First-principles data

* interstitial C close to the interface of a nitrided SiO₂ layer on 4H-SiC(11-20), in a-SiO₂, 0.9 Å from interface 2, bonded to 1 N when q = +2 and to 1 H + 1 O + 2 Si when q = -2: TASK (remark: one site in one model; the same calculation in HSE06 missed its lab check) transition level above valence band of 4H-SiC (+1/0) 0.01 eV